We ran GGA-PBEsol on Mn2Co4AlSi (#166) and found that its K0 is 230 GPa. We ran r²SCAN on K2Se5 (C2/m) (at 2 GPa) and found that its average electron effective mass is 0.34 m_0. When BaCdBiF (#129) is calculated with PET-MAD-S 1.6 (machine-learned potential), the volume per atom is 27.0 Å³/atom. We ran GGA-PBEsol on VWZr2C4 (#166) and found that its reflectivity at 589 nm is 47.30 %, its refractive index at a wavelength of 589 nm is 3.178, its extinction coefficient k at 589 nm is 2.582, its refractive index at a wavelength of 193 nm is 2.163 and its extinction coefficient k at 193 nm is 2.323.